Computed values

## Ti₅Si₃ [P6₃/mcm], vacancy-mediated Cd diffusion, Ti-site substitutional–vacancy pair, vacancy also on the Ti site
DFT (r2SCAN) results
magnetic moment of Cd (in the lowest state): 0 μB
relaxation volume (in the lowest state): -1.7 Å³
shortest Cd-Si distance (in the lowest state): 2.63 Å
shortest Cd-Ti distance (in the lowest state): 3.03 Å

## V₂AlC [P6₃/mmc], vacancy-mediated Cd diffusion, Al-site substitutional–vacancy pair, vacancy also on the Al site
DFT (r2SCAN) results
magnetic moment of Cd (at the transition state): 0 μB
relaxation volume (at the transition state): 6.4 Å³
shortest Cd-V distance (at the transition state): 2.73 Å
shortest Cd-Al distance (at the transition state): 2.83 Å